DFT results

Formula  Space group  System  Functional  Remark  Result
monoclinic MgAg3ZnGa  P2_1/m  -  DFT-r2SCAN  -  volume per atom 17.0 Å^3/atom
Na2Fe2OSe2  I4/mmm  -  PET-OMat-S (machine-learned potential)  -  B0 50 GPa
monoclinic Ti3NbCo8  Cm  V_Co× (site 1 of 4), simulation box of 36 atoms  DFT-HSE06  -  average DOS within approximately ±0.4 eV of the Fermi level 0.787 states/eV per atom
cubic NbRh3  Pm-3m  Pt_Rh, 16.7% Pt-doped  optPBE-vdW  doubtful: the average over energy may be far from the value at the Fermi level itself, and can even change the other way  average DOS within approximately ±0.4 eV of the Fermi level 0.616 states/eV per atom
rhombohedral As2Te3  -  Lu_Te (3-fold site), on 1 of 21 sublattice sites  r²SCAN+D3(BJ)  -  lattice parameter along the a axis 4.061 Å; avg. dopant–NN distance (3 neighbors) 2.965 Å; relative variation of the volume per atom 0.520 %
monoclinic ordered Mg0.25Hg0.75S0.5Te0.5  Cm  -  SCAN+rVV10  -  theoretical bandgap 0.00 eV
Zr4MoIn3  P4/mmm  Hf substituting for Zr (13-fold site), 1 in 16  DFT-PBEsol  -  average DOS within approximately ±0.4 eV of the Fermi level 0.643 states/eV per atom
RhNbO4  -  (001) film, about 13 Å thick (on the ordered crystal's own axes), with Se for the outermost O  DFT-HSE06  -  EA 5.01 eV
monoclinic Ge11Si  Pm  P_Si, on 1 of 4 sublattice sites  DFT-HSE06  -  theoretical largest energy gap near the Fermi level 0.695 eV; theoretical energy gap between occupied and unoccupied states 0.000 eV
trigonal ordered Ba0.5Ca0.5ZnGa  P-3m1  Tl_Ga, on 1 of 8 sublattice sites  DFT-r2SCAN  -  ΔE_sub 0.24 eV
monoclinic ordered AgInSe1.5S0.5  Pc  -  WC  doubtful: it includes the strain energy of another functional's geometry  formation energy -0.37 eV per atom
(110)-oriented monoclinic CsPdBr3 surface  C2/c  t_film = 6.3 Å  LDA (VWN)  doubtful: it includes the strain energy of another functional's geometry  surface energy σ 0.15 J/m²
Nb3MoCo3  P6mm  -  DFT-PBEsol  -  volume per atom 13.8 Å^3/atom
cubic ordered RbCd0.5Zn0.5F3  Fm-3m  Hg_Cd, on 1 of 4 sublattice sites  r²SCAN-L  -  median of the energy distribution of optical transitions 13.66 eV
(100)-oriented orthorhombic CdHgOSe surface  Pca2_1  t_film = 6.7 Å  DFT (LDA)  doubtful: it includes the strain energy of another functional's geometry  surface energy σ 0.44 J/m²
monoclinic MnSbS2Br  C2/m  -  DFT-r2SCAN  -  maximum local spin moment 4.483 μ_B
(110)-oriented cubic CrMn2Ni surface  Fm-3m  t_film = 4.0 Å  DFT-PBEsol  doubtful  average DOS within approximately ±0.2 eV of the Fermi level 0.884 states/eV per atom; spin polarisation near the Fermi level -22.87 %; maximum local spin moment 3.125 μ_B
(001)-oriented orthorhombic Mg3SSe2 surface  Immm  t_film = 11.4 Å  DFT-PBEsol  -  E_vac − E_VBM 5.02 eV
Y6Zn3Si2Ge  C2/m  -  DFT-PBEsol  -  formation energy -0.55 eV per atom
(110)-oriented cubic TiIrCoSi surface  F-43m  t_film = 10.4 Å  DFT-PBEsol  not the ground state  average DOS within approximately ±0.2 eV of the Fermi level 0.550 states/eV per atom; spin polarisation near the Fermi level 21.27 %; maximum local spin moment 1.149 μ_B
ZnAl  P4/mmm  (110) surface, 7.9 Å film  DFT-PBEsol  -  work function 4.53 eV
monoclinic ordered ScTa0.5Nb0.5O4  C2  V_Sc× (site 1 of 2), pure-element reservoirs, 24-atom supercell  SevenNet-l3i5 (machine-learned potential)  -  defect formation enthalpy ΔHf 12.99 eV
Pt  -  (10-10) film, ~10 Å thick  DFT-r2SCAN  -  work function 5.59 eV
Heusler TaCo2Al  -  La_Ta, on 1 of 8 sublattice sites  mBEEF  -  average DOS within approximately ±0.4 eV of the Fermi level 0.332 states/eV per atom; spin polarisation near the Fermi level 65.26 %; total magnetization of the cell 14.09 μ_B; maximum local spin moment 1.155 μ_B